hybrid DFT (HSE06) run on GeSi3 (P-4m2), Mo substitutional on Si (Mo_Si), ordered alloy, Wyckoff 1c, site NN: 4 Si, d_avg = 2.36 Å finished: d_min(Mo–Si), q = 0 = 2.44 Å, displacement of Mo from the lattice site in charge state 0 = 0.05 Å, d_min(Mo–Si), q = -1 = 2.40 Å, displacement of Mo from the lattice site in charge state -1 = 0.05 Å